We ran r²SCAN on HSE06 geometries on a vacancy of Si next to interstitial H in zinc-blende SiGe (space group F-43m) (an ordered alloy, charge 0, spin 1/2, about Cs symmetry, nucleus: Ge with 3 Si at 2.39 to 2.40 Å, with the most spin) (remark: the isotropic part lacks core polarization) and found that its ⁷³Ge isotropic HF parameter a is -140 MHz and its b(⁷³Ge) (hyperfine tensor with A∥ = a + 2b) is -20.8 MHz.